Relaxed structures from a DFT study of these cases:
- an O vacancy with added NH near the interface of orthorhombic HfO2(100) on amorphous SiO2
- an O vacancy near the interface of orthorhombic HfO2(100) on amorphous SiO2

They can include metastable forms and reference structures, such as a clean host or a free molecule. Learned potentials proposed many of the starting structures, and made any amorphous part.

A periodic cell (HHf50NO173Si37, charge +4), relaxed in r2SCAN:
262
Lattice="11.2608 0 0 0.0512 11.2991 0 0 0 25.829" pbc="T T T"
O 11.134 10.21 0.042
O 6.69 1.03 0.135
O 2.811 5.992 0.154
O 4.897 7.64 0.202
O 9.249 1.837 0.284
O 0.284 6.704 0.317
O 7.204 8.805 0.27
O 2.425 10.89 0.395
O 4.821 4.075 0.452
Hf 2.417 1.8 0.906
Hf 9.058 4.045 0.912
Hf 1.05 4.891 0.885
Hf 3.514 9.247 1.036
Hf 11.228 8.532 1.143
Hf 4.59 5.852 1.207
Hf 6.793 10.648 1.236
Hf 5.883 2.727 1.337
Hf 10.419 0.568 1.422
Hf 8.173 7.332 1.373
O 4.223 1.527 1.791
O 10.849 3.627 1.841
O 8.748 10.646 1.764
O 6.52 6.123 1.866
O 1.821 8.376 1.891
O 7.681 3.263 2.417
O 2.025 3.354 2.423
O 5.324 10.022 2.416
O 0.943 1.044 2.481
O 9.884 7.849 2.529
O 8.848 5.531 2.563
O 4.142 7.856 2.626
O 6.486 0.962 2.728
O 3.284 5.53 2.663
O 10.995 10.139 2.687
O 0.733 6.043 2.951
O 7.477 8.56 3.009
O 9.773 1.556 3.145
O 5.314 3.854 3.088
O 3.01 10.619 3.072
Hf 4.595 0.462 3.574
Hf 0.275 2.781 3.576
Hf 7.02 5.03 3.592
Hf 2.403 7.248 3.553
Hf 9.227 9.605 3.668
Hf 5.616 8.517 3.92
Hf 7.931 1.749 3.993
Hf 3.427 3.993 3.96
Hf 10.26 6.225 3.957
Hf 1.251 10.79 3.971
O 3.462 1.886 4.484
O 10.299 4.155 4.529
O 5.798 6.441 4.474
O 1.241 8.688 4.507
O 8.08 10.993 4.559
O 9.539 8.02 5.023
O 5.042 10.272 5.037
O 0.501 1.242 5.092
O 7.293 3.495 5.066
O 2.739 5.75 5.093
O 1.661 3.489 5.191
O 8.417 5.755 5.177
O 3.921 8.006 5.236
O 6.158 1.234 5.306
O 10.66 10.289 5.304
O 4.652 4.178 5.731
O 0.137 6.441 5.74
O 6.916 8.743 5.691
O 9.122 1.94 5.831
O 2.413 10.978 5.781
Hf 2.301 1.743 6.235
Hf 9.081 4.015 6.218
Hf 4.571 6.264 6.188
Hf 0.08 8.534 6.217
Hf 6.84 10.789 6.236
Hf 8.098 7.349 6.506
Hf 10.34 0.555 6.627
Hf 5.862 2.809 6.591
Hf 1.371 5.059 6.571
Hf 3.638 9.584 6.564
O 6.394 6.172 7.114
O 1.909 8.428 7.114
O 4.14 1.649 7.164
O 10.885 3.889 7.2
O 8.635 10.732 7.242
O 3.156 5.586 7.643
O 9.856 7.903 7.611
O 0.848 1.084 7.734
O 7.642 3.374 7.737
O 5.402 10.133 7.663
O 2.003 3.326 7.835
O 8.761 5.607 7.779
O 4.275 7.887 7.84
O 11.026 10.132 7.919
O 6.528 1.083 7.962
O 7.512 8.451 8.326
O 5.302 3.889 8.395
O 0.781 6.181 8.361
O 3.064 10.663 8.429
O 9.747 1.643 8.596
Hf 6.934 5.168 8.836
Hf 2.5 7.372 8.779
Hf 4.721 0.559 8.875
Hf 0.187 2.832 8.879
Hf 9.204 9.618 8.858
Hf 3.475 4.001 9.145
Hf 10.161 6.311 9.074
Hf 5.699 8.59 9.209
Hf 1.243 10.81 9.233
Hf 7.833 1.945 9.31
O 5.644 6.501 9.703
O 1.318 8.736 9.706
O 3.532 1.918 9.787
O 10.325 4.284 9.862
O 9.603 8.03 10.15
O 2.755 5.765 10.165
O 8.345 11.209 10.172
O 8.377 5.897 10.347
O 5.162 10.348 10.307
O 0.548 1.255 10.429
O 1.679 3.472 10.431
O 7.197 3.699 10.427
O 10.758 10.251 10.503
O 6.13 1.363 10.57
O 3.881 8.1 10.568
O 7.082 8.949 10.84
O 11.285 6.479 11.029
O 4.518 4.188 11.057
O 8.953 2.228 11.223
O 2.519 10.983 11.185
Hf 10.002 0.597 11.42
Hf 4.45 6.276 11.434
Hf 0.136 8.473 11.367
Hf 2.425 1.753 11.477
Hf 8.981 4.276 11.509
Hf 1.296 5.102 11.507
Hf 6.705 10.88 11.544
Hf 8.197 7.508 11.727
Hf 5.893 3.008 12.11
O 6.358 6.359 12.137
Hf 3.473 9.421 12.133
O 10.916 3.89 12.384
O 1.763 8.505 12.385
O 4.045 1.562 12.722
O 2.654 6.032 12.709
O 9.776 8.415 12.723
O 9.151 10.847 12.891
O 8.838 5.85 12.962
O 5.08 10.48 13.028
O 0.128 0.59 13.126
N 1.346 0.754 13.132
O 6.48 1.174 13.11
O 2.014 3.478 13.209
O 7.495 3.87 13.189
O 4.563 7.688 13.187
O 7.209 8.384 13.353
Si 6.099 7.263 13.54
O 4.772 3.825 13.624
Si 5.041 0.67 13.724
Si 0.431 3.84 13.798
Si 9.697 9.619 13.859
H 2.175 10.989 14.035
Si 7.863 5.197 14.149
O 0.63 5.431 14.107
O 2.61 10.073 14.235
Si 2.104 6.189 14.277
O 11.274 9.515 14.311
Si 3.365 3.741 14.356
O 6.582 6.128 14.613
O 11.137 2.732 14.73
O 1.917 7.61 14.922
Si 1.449 9.156 15.002
O 3.024 5.154 15.088
O 8.771 9.55 15.15
O 4.839 0.856 15.312
O 2.971 2.539 15.357
O 8.768 5.021 15.464
O 0.304 0.416 15.955
Si 11.031 1.914 16.137
Si 4.152 1.976 16.337
O 9.46 1.832 16.445
O 9.516 7.413 16.41
O 5.066 3.307 16.539
Si 8.97 8.934 16.646
O 1.368 9.491 16.575
Si 9.392 5.835 16.761
O 10.798 5.102 17.085
Si 0.299 10.577 17.139
O 0.61 2.757 17.213
O 7.485 3.207 17.343
O 10.119 9.851 17.332
O 7.557 8.999 17.435
O 3.667 1.47 17.791
Si 8.69 2.268 17.805
Si 6.026 3.681 17.806
Si 11.099 3.866 18.12
O 8.573 5.68 18.115
O 6.056 5.238 18.249
O 0.61 0.085 18.482
O 8.15 0.946 18.528
O 9.755 3.134 18.676
Si 6.923 8.883 18.949
O 5.554 2.742 19.024
Si 7.322 5.859 19.104
O 5.307 8.958 19.162
Si 4.224 1.868 19.306
O 0.772 4.294 19.323
O 7.293 7.412 19.485
O 1.252 6.874 19.66
O 7.584 10.046 19.842
Si 8.337 0.135 19.915
O 0.477 9.335 19.929
Si 0.209 10.91 19.976
O 4.644 0.53 20.076
O 9.922 11.15 20.204
O 3.272 2.696 20.337
Si 1.19 5.422 20.371
O 7.509 5.026 20.467
Si 1.445 8.224 20.536
O 2.967 8.755 20.456
Si 4.571 8.752 20.611
O 2.655 5.139 20.954
O 0.946 0.409 21.111
O 7.847 1.086 21.097
O 5.101 4.346 21.18
O 5.063 7.392 21.34
Si 3.583 3.916 21.401
O 0.162 5.473 21.624
Si 4.65 0.167 21.666
Si 6.581 4.622 21.731
O 5.03 9.898 21.665
O 0.908 7.948 22.048
O 3.228 0.427 22.328
Si 7.177 1.692 22.397
O 7.179 3.294 22.398
Si 1.66 0.636 22.522
O 5.696 1.064 22.509
O 6.462 5.793 22.845
Si 0.366 6.596 22.775
Si 5.399 7.011 22.872
O 3.39 3.643 22.998
O 1.377 2.111 23.133
O 10.269 6.693 23.639
O 1.217 10.857 23.646
O 8.056 1.323 23.726
O 4.04 6.66 23.669
O 6.11 8.233 23.7
O 1.538 6.218 23.817
Si 2.521 2.812 24.075
Si 2.748 6.929 24.622
O 3.32 1.706 24.936
Si 7.888 1.856 25.214
Si 10.094 6.376 25.221
O 2.576 8.454 25.156
Si 5.838 8.671 25.201
Si 1.127 11.04 25.223
O 1.873 3.537 25.448
O 10.601 4.714 25.475
O 7.397 3.357 25.604
O 5.168 10.088 25.625
O 0.581 1.209 25.775
O 8.564 5.83 25.8
O 9.605 7.935 25.816

A periodic cell (HHf50NO173Si37, charge +2), relaxed in r2SCAN:
262
Lattice="11.2608 0 0 0.0512 11.2991 0 0 0 25.829" pbc="T T T"
O 9.623 7.97 0.011
O 11.161 10.225 0.026
O 6.703 1.057 0.145
O 2.843 6.014 0.173
O 4.92 7.648 0.207
O 9.263 1.875 0.294
O 0.306 6.739 0.339
O 7.221 8.826 0.266
O 2.441 10.912 0.388
O 4.833 4.103 0.45
Hf 2.42 1.824 0.917
Hf 9.072 4.085 0.932
Hf 1.07 4.924 0.914
Hf 3.534 9.283 1.07
Hf 4.612 5.87 1.243
Hf 11.247 8.568 1.166
Hf 6.809 10.669 1.248
Hf 10.433 0.592 1.424
Hf 5.886 2.757 1.355
Hf 8.189 7.363 1.393
O 4.231 1.55 1.786
O 10.864 3.651 1.839
O 8.765 10.671 1.754
O 6.546 6.147 1.871
O 1.842 8.399 1.895
O 7.692 3.284 2.421
O 2.033 3.374 2.421
O 5.331 10.034 2.411
O 0.959 1.064 2.467
O 9.901 7.873 2.544
O 8.865 5.557 2.564
O 4.156 7.866 2.631
O 6.488 0.982 2.729
O 3.279 5.544 2.67
O 11.006 10.167 2.683
O 0.744 6.062 2.95
O 7.489 8.594 3.004
O 9.784 1.577 3.135
O 5.32 3.897 3.076
O 3.023 10.636 3.051
Hf 4.608 0.479 3.589
Hf 0.284 2.801 3.59
Hf 7.039 5.053 3.614
Hf 2.42 7.267 3.579
Hf 9.248 9.626 3.692
Hf 5.631 8.531 3.938
Hf 7.942 1.766 4.006
Hf 3.434 4.015 3.982
Hf 10.276 6.246 3.979
Hf 1.266 10.807 3.981
O 3.476 1.907 4.473
O 10.305 4.173 4.516
O 5.809 6.459 4.47
O 1.248 8.708 4.502
O 8.082 11.01 4.547
O 9.543 8.039 5.03
O 5.049 10.285 5.03
O 0.513 1.256 5.072
O 7.296 3.511 5.059
O 2.747 5.767 5.098
O 1.674 3.502 5.189
O 8.435 5.769 5.176
O 3.929 8.019 5.232
O 6.165 1.248 5.301
O 10.678 10.303 5.293
O 4.661 4.195 5.724
O 0.159 6.46 5.73
O 6.922 8.756 5.686
O 9.132 1.954 5.805
O 2.434 10.993 5.763
Hf 9.089 4.027 6.236
Hf 4.576 6.283 6.218
Hf 0.091 8.552 6.242
Hf 2.308 1.757 6.252
Hf 6.842 10.805 6.255
Hf 8.1 7.362 6.532
Hf 10.342 0.571 6.638
Hf 5.855 2.819 6.609
Hf 1.383 5.072 6.598
Hf 3.643 9.595 6.584
O 6.408 6.17 7.097
O 1.927 8.439 7.111
O 4.138 1.659 7.165
O 10.905 3.891 7.173
O 8.647 10.733 7.211
O 3.171 5.591 7.645
O 9.87 7.894 7.601
O 0.864 1.081 7.702
O 7.642 3.374 7.712
O 5.405 10.144 7.658
O 2.015 3.332 7.837
O 8.765 5.61 7.773
O 4.292 7.889 7.827
O 6.515 1.088 7.947
O 11.023 10.136 7.897
O 0.792 6.182 8.344
O 7.516 8.467 8.323
O 5.299 3.893 8.394
O 3.075 10.669 8.421
O 9.753 1.649 8.533
Hf 2.527 7.365 8.815
Hf 4.729 0.567 8.915
Hf 0.214 2.823 8.886
Hf 6.943 5.166 8.852
Hf 9.208 9.627 8.87
Hf 10.177 6.304 9.082
Hf 3.475 3.986 9.208
Hf 5.694 8.609 9.239
Hf 1.248 10.773 9.239
Hf 7.846 1.931 9.298
O 5.684 6.52 9.686
O 1.279 8.707 9.661
O 3.538 1.926 9.827
O 10.305 4.258 9.8
O 9.59 8.021 10.133
O 8.306 11.183 10.069
O 2.754 5.75 10.165
O 8.401 5.87 10.339
O 5.204 10.371 10.301
O 0.532 1.22 10.352
O 1.67 3.453 10.442
O 7.217 3.7 10.401
O 3.892 8.106 10.523
O 10.746 10.223 10.493
O 6.151 1.372 10.578
O 7.061 8.916 10.878
O 11.269 6.444 11.01
O 4.568 4.207 11.056
O 8.908 2.189 11.163
O 2.453 10.942 11.15
Hf 10.017 0.59 11.431
Hf 4.443 6.306 11.422
Hf 0.132 8.451 11.375
Hf 2.366 1.652 11.513
Hf 9.036 4.23 11.498
Hf 1.278 5.076 11.592
Hf 6.78 10.877 11.578
Hf 8.192 7.463 11.716
Hf 5.946 3.015 12.093
O 6.368 6.299 12.129
Hf 3.452 9.463 12.232
O 10.932 3.721 12.281
O 1.802 8.377 12.27
O 3.959 1.419 12.748
O 2.732 6.036 12.668
O 9.771 8.335 12.717
O 8.915 10.713 12.72
O 8.87 5.808 12.94
O 5.201 10.438 13.05
O 10.906 0.906 13.142
O 6.451 1.208 13.115
O 2.236 3.487 13.094
N 0.878 1.593 13.212
O 7.564 3.821 13.184
O 4.607 7.667 13.174
O 7.263 8.28 13.402
Si 6.119 7.191 13.539
Si 0.546 3.38 13.633
Si 5.033 0.635 13.725
O 4.856 3.74 13.652
Si 9.661 9.626 13.745
O 0.714 5.218 13.791
H 1.365 1.153 14.002
O 11.288 9.654 14.044
O 2.688 9.968 14.027
Si 7.912 5.161 14.133
Si 2.039 6.125 14.187
Si 3.413 3.766 14.314
O 6.59 6.036 14.602
Si 1.469 9.183 14.736
O 1.676 7.547 14.78
O 11.06 3.088 14.999
O 3.034 5.179 15.041
O 8.847 9.596 15.115
O 4.841 0.868 15.321
O 2.956 2.572 15.329
O 8.81 5.058 15.461
O 0.33 0.55 15.933
Si 10.985 2.015 16.202
Si 4.132 2.002 16.301
O 1.389 9.543 16.318
O 9.583 7.459 16.399
O 9.424 1.812 16.545
O 5.019 3.358 16.513
Si 9.057 8.989 16.608
Si 9.422 5.88 16.74
Si 0.407 10.613 17.01
O 10.799 5.146 17.169
O 7.441 3.298 17.291
O 10.214 9.913 17.276
O 0.532 2.721 17.408
O 7.651 9.063 17.431
O 3.66 1.515 17.772
Si 8.609 2.349 17.832
Si 5.98 3.762 17.758
O 8.534 5.764 18.058
Si 11.033 3.905 18.207
O 6.012 5.321 18.211
O 0.923 11.237 18.409
O 7.956 1.095 18.597
O 9.638 3.234 18.73
Si 6.99 8.949 18.933
O 5.519 2.843 18.998
Si 7.296 5.922 19.052
O 5.37 9.056 19.158
Si 4.216 1.931 19.274
O 0.699 4.332 19.419
O 7.291 7.466 19.476
O 1.255 6.926 19.696
O 7.699 10.078 19.841
O 9.968 0.06 19.876
Si 8.386 0.209 19.877
Si 0.291 10.946 19.878
O 4.667 0.6 20.046
O 0.41 9.36 20.052
O 3.259 2.735 20.326
O 7.481 5.069 20.405
Si 1.18 5.475 20.41
O 2.982 8.831 20.402
Si 1.466 8.278 20.567
Si 4.593 8.823 20.585
O 2.656 5.176 20.962
O 0.959 0.447 21.073
O 8.013 1.021 21.198
O 5.095 4.362 21.192
O 5.056 7.46 21.33
Si 3.573 3.941 21.403
Si 4.668 0.238 21.634
O 5.039 9.966 21.647
Si 6.589 4.654 21.688
O 0.17 5.541 21.674
O 1.021 7.98 22.104
O 3.244 0.5 22.296
O 7.238 3.327 22.317
Si 7.237 1.724 22.388
Si 1.667 0.677 22.492
O 5.737 1.13 22.451
O 6.478 5.835 22.795
Si 0.415 6.65 22.825
Si 5.407 7.049 22.856
O 3.378 3.666 22.997
O 1.367 2.145 23.116
O 1.245 10.895 23.626
O 8.063 1.386 23.75
O 4.06 6.676 23.658
O 10.311 6.771 23.672
O 6.115 8.261 23.699
O 1.57 6.226 23.86
Si 2.507 2.837 24.08
Si 2.789 6.952 24.646
O 3.306 1.723 24.924
Si 7.896 1.897 25.242
Si 10.118 6.417 25.247
O 2.615 8.48 25.16
Si 5.849 8.687 25.211
Si 1.149 11.065 25.212
O 1.875 3.564 25.453
O 10.619 4.757 25.488
O 7.404 3.396 25.619
O 5.182 10.106 25.628
O 0.59 1.229 25.761
O 8.581 5.867 25.802

A periodic cell (HHf50NO173Si37), relaxed in r2SCAN:
262
Lattice="11.2608 0 0 0.0512 11.2991 0 0 0 25.829" pbc="T T T"
O 9.63 7.978 0.007
O 11.147 10.227 0.028
O 6.695 1.076 0.128
O 2.859 6.019 0.152
O 4.919 7.646 0.214
O 9.261 1.895 0.282
O 0.328 6.765 0.32
O 7.223 8.845 0.275
O 4.846 4.138 0.411
O 2.434 10.921 0.386
Hf 2.396 1.838 0.944
Hf 9.066 4.109 0.94
Hf 1.081 4.958 0.953
Hf 3.534 9.301 1.095
Hf 11.242 8.578 1.182
Hf 5.868 2.787 1.342
Hf 4.607 5.873 1.274
Hf 6.797 10.694 1.251
Hf 10.416 0.611 1.429
Hf 8.187 7.377 1.402
O 8.747 10.697 1.744
O 4.218 1.585 1.778
O 10.859 3.673 1.828
O 6.545 6.175 1.861
O 1.844 8.413 1.886
O 0.945 1.081 2.443
O 7.666 3.311 2.404
O 2.011 3.385 2.427
O 5.321 10.043 2.404
O 9.889 7.894 2.549
O 3.208 5.556 2.644
O 8.854 5.579 2.562
O 4.147 7.873 2.642
O 6.459 1.01 2.712
O 10.989 10.187 2.665
O 0.715 6.091 2.935
O 5.288 3.977 3.026
O 7.479 8.606 3.004
O 3.018 10.657 3.013
O 9.759 1.609 3.11
Hf 4.596 0.502 3.599
Hf 0.259 2.83 3.602
Hf 7.028 5.086 3.63
Hf 2.412 7.287 3.605
Hf 9.234 9.653 3.705
Hf 7.912 1.802 4.007
Hf 3.417 4.047 4
Hf 10.261 6.27 4.004
Hf 5.629 8.546 3.961
Hf 1.258 10.826 3.969
O 3.474 1.946 4.448
O 10.291 4.207 4.504
O 5.792 6.481 4.465
O 1.235 8.734 4.487
O 8.051 11.041 4.517
O 0.5 1.274 5.007
O 7.262 3.548 5.041
O 9.521 8.068 5.042
O 5.036 10.308 5.025
O 2.731 5.79 5.093
O 1.662 3.522 5.198
O 8.428 5.797 5.188
O 3.915 8.037 5.237
O 10.666 10.329 5.24
O 6.141 1.284 5.293
O 9.112 2.005 5.749
O 4.641 4.228 5.713
O 0.163 6.496 5.715
O 6.903 8.776 5.693
O 2.446 11.024 5.711
Hf 0.063 8.591 6.247
Hf 2.293 1.781 6.257
Hf 9.061 4.062 6.27
Hf 4.553 6.306 6.257
Hf 6.817 10.848 6.271
Hf 10.314 0.619 6.591
Hf 5.827 2.854 6.649
Hf 1.351 5.094 6.627
Hf 8.085 7.387 6.577
Hf 3.637 9.627 6.604
O 10.886 3.93 7.145
O 6.398 6.18 7.091
O 1.905 8.501 7.111
O 8.635 10.761 7.142
O 4.104 1.709 7.176
O 0.828 1.115 7.57
O 3.134 5.623 7.65
O 9.866 7.913 7.623
O 7.61 3.407 7.697
O 5.405 10.18 7.668
O 8.753 5.647 7.809
O 4.262 7.921 7.832
O 10.992 10.159 7.796
O 6.477 1.146 7.935
O 1.977 3.361 7.891
O 0.759 6.215 8.325
O 7.506 8.492 8.333
O 9.728 1.704 8.411
O 5.239 3.933 8.406
O 3.066 10.754 8.354
Hf 2.481 7.368 8.829
Hf 0.18 2.863 8.918
Hf 6.933 5.174 8.879
Hf 9.187 9.697 8.866
Hf 4.706 0.626 8.959
Hf 1.211 10.785 9.115
Hf 10.172 6.394 9.165
Hf 7.894 1.883 9.323
Hf 3.411 3.982 9.318
Hf 5.693 8.66 9.259
O 1.225 8.72 9.643
O 5.691 6.568 9.655
O 10.282 4.321 9.807
O 3.514 1.952 9.928
O 8.115 11.149 9.866
O 0.597 1.209 10.071
O 2.732 5.791 10.214
O 9.563 8.13 10.213
O 10.668 10.336 10.349
O 5.03 10.389 10.312
O 7.269 3.681 10.386
O 8.39 5.927 10.367
O 3.864 8.137 10.476
O 6.145 1.421 10.598
O 1.586 3.52 10.578
O 6.944 8.896 10.95
O 4.638 4.268 11.033
O 0.047 6.554 10.991
O 9.107 2.168 11.113
O 2.272 10.826 11.052
Hf 4.47 6.34 11.39
Hf 0.16 8.641 11.428
Hf 2.092 1.563 11.535
Hf 9.029 4.228 11.472
Hf 6.765 10.912 11.645
Hf 10.085 0.457 11.707
Hf 1.24 5.234 11.829
Hf 8.214 7.507 11.796
Hf 3.475 9.496 12.024
Hf 5.91 3.031 12.08
O 6.375 6.298 12.125
O 1.894 8.346 12.301
O 10.829 4.005 12.504
O 8.484 11.045 12.531
N 0.365 1.406 12.671
O 3.02 5.834 12.771
O 9.875 8.098 12.848
O 10.988 10.207 12.935
O 3.45 0.991 12.96
O 8.765 5.767 12.951
O 6.1 1.246 13.102
O 4.631 7.727 13.091
O 5.136 10.34 13.079
O 1.929 3.389 13.225
O 7.473 3.761 13.212
Si 0.316 2.863 13.399
Si 6.098 7.187 13.527
O 7.29 8.226 13.505
O 4.57 3.429 13.569
Si 4.79 0.52 13.745
O 0.826 5.936 13.739
Si 10.268 9.2 13.984
Si 7.814 5.121 14.119
O 2.557 10.006 14.229
H 2.134 10.881 14.232
Si 3.183 3.569 14.345
Si 2.316 6.179 14.255
O 6.472 5.975 14.586
O 11.097 2.849 14.91
O 0.254 8.639 14.857
O 2.947 4.965 15.131
O 2.62 7.53 15.095
O 9.137 9.572 15.078
Si 1.793 8.898 15.219
O 4.728 0.69 15.377
O 2.85 2.408 15.439
O 8.698 4.985 15.465
O 0.431 0.346 15.936
Si 11.091 1.84 16.159
Si 4.085 1.864 16.331
O 9.533 1.614 16.541
O 5.05 3.172 16.507
O 9.479 7.362 16.454
Si 9.144 8.948 16.588
Si 9.395 5.768 16.712
O 1.735 9.521 16.722
O 10.799 5.031 17.055
Si 0.516 10.519 17.137
O 0.604 2.644 17.331
O 7.49 3.082 17.274
O 7.716 9.153 17.375
O 10.359 9.736 17.35
Si 6.034 3.585 17.722
O 3.651 1.425 17.84
Si 8.699 2.177 17.801
Si 11.074 3.819 18.115
O 6.078 5.155 18.138
O 8.614 5.557 18.096
O 0.768 0.059 18.483
O 8.084 0.926 18.601
O 9.718 3.094 18.678
Si 7.03 8.911 18.853
O 5.562 2.738 19.016
Si 7.32 5.81 18.99
O 5.418 9.048 19.144
Si 4.235 1.865 19.311
O 0.691 4.322 19.344
O 7.289 7.384 19.259
O 1.284 6.9 19.672
Si 8.4 0.09 19.94
O 7.747 9.944 19.868
O 0.557 9.369 20.01
Si 0.306 10.946 19.962
O 4.677 0.545 20.107
O 10.017 11.223 20.133
O 3.289 2.686 20.36
O 7.469 5.083 20.418
Si 1.169 5.441 20.368
O 3.07 8.739 20.422
Si 1.536 8.238 20.554
Si 4.68 8.79 20.588
O 2.634 5.121 20.937
O 1 0.472 21.111
O 7.896 0.945 21.187
O 5.085 4.373 21.174
O 5.189 7.437 21.32
Si 3.575 3.919 21.413
O 0.168 5.529 21.642
Si 4.678 0.19 21.693
Si 6.578 4.641 21.688
O 5.089 9.926 21.675
O 1.028 7.959 22.072
O 7.218 3.292 22.276
O 3.255 0.421 22.357
Si 7.209 1.694 22.403
Si 1.688 0.675 22.542
O 5.711 1.108 22.53
O 6.482 5.785 22.831
Si 0.428 6.631 22.808
Si 5.448 7.034 22.872
O 3.399 3.675 23.012
O 1.404 2.156 23.131
O 4.062 6.706 23.619
O 1.217 10.896 23.643
O 8.076 1.394 23.743
O 10.329 6.766 23.66
O 6.155 8.235 23.724
O 1.594 6.222 23.831
Si 2.528 2.857 24.114
Si 2.8 6.965 24.638
O 3.32 1.736 24.945
O 2.628 8.491 25.143
Si 7.895 1.916 25.238
Si 10.13 6.43 25.248
Si 5.852 8.685 25.229
Si 1.134 11.069 25.231
O 1.879 3.58 25.473
O 10.629 4.78 25.496
O 7.406 3.417 25.596
O 5.18 10.108 25.617
O 0.579 1.24 25.75
O 8.586 5.883 25.794
